First-principles data

Calculations on CdZn3O4 [Pmn21] (at 300 K) with r²SCAN yield an intragranular κ_lat along the a axis (grain size 100 nm) of 6.9 W/(m·K), a phonon thermal conductivity in the b direction inside one 100 nm grain of 5.8 W/(m·K) and a single-grain lattice thermal conductivity κl (c axis, 100 nm grain) of 8.3 W/(m·K).
With r2SCAN+rVV10, we obtain for Hf2TiS6 [C2/m] (at 300 K) an intragranular κ_lat along the a axis (grain size 100 nm) of 1.3 W/(m·K), a phonon thermal conductivity in the b direction inside one 100 nm grain of 4.3 W/(m·K) and a single-grain lattice thermal conductivity κl (c axis, 100 nm grain) of 1.8 W/(m·K).